At the transition-state theory on rev-vdW-DF2//r²SCAN+rVV10 level, (cyclopentadienyl)tris(dimethylamido)hafnium adsorbed on a full inhibitor layer of pivalic acid (bound by tBuCOOH + NH2* → C5H9O2* + NH3; 3.4 per nm²) on amorphous Si₃N₄ with surface densities of 4.3 NH₂ and 4.3 NH per nm² (1.16 nm² cell, gas at 10 Pa) (remark: not checked against measurements; one patch of a glass that a learned potential made; the slab has a lower form; with estimated vibrations) shows a log10 of the equilibrium fractional coverage by the intact molecule at 250 °C, ignoring reactions of -9.7.
At the transition-state theory on ωB97M-V//r²SCAN+rVV10 level, (cyclopentadienyl)tris(dimethylamido)hafnium adsorbed on a full inhibitor layer of methanethiol (bound by MeSH + OH* → CH3S* + H2O; 3.3 per nm²), less one molecule per cell, on OH-terminated amorphous HfO₂ (6.7 OH nm⁻²) (1.19 nm² cell, gas at 10 Pa) (remark: not checked against measurements; one patch of a glass that a learned potential made; with estimated vibrations) shows a log10 of the equilibrium fractional coverage by the intact molecule at 250 °C, ignoring reactions of -2.7.
According to transition-state theory on HSE06-D3(BJ)//r²SCAN+rVV10, MoO2Br2 adsorbed on AlN(0001), with NH2 on three in four of the top Al atoms and NH3 on the rest (1.00 nm² cell, gas at 10 Pa) (remark: not checked against measurements; includes a surface proton's move; the polar slab has an unscreened field) has a log10 of the equilibrium fractional coverage by the intact molecule at 250 °C, ignoring reactions of -5.2.
At the transition-state theory on r²SCAN+rVV10 level, (1-ethyl-1,4-cyclohexadiene)(ethylbenzene)ruthenium adsorbed on a full inhibitor layer of trimethoxy(propyl)silane (bound by Si(nPr)(OMe)3 + H* → SiC5H13O2* + CH4O; 2.8 per nm²) on OH-terminated amorphous SiO₂ (4.1 OH nm⁻²) (1.45 nm² cell, gas at 10 Pa) (remark: not checked against measurements; crowded by its periodic images; one patch of a glass that a learned potential made; the slab has a lower form; with estimated vibrations) shows a log10 of the equilibrium fractional coverage by the intact molecule at 250 °C, ignoring reactions of -10.3.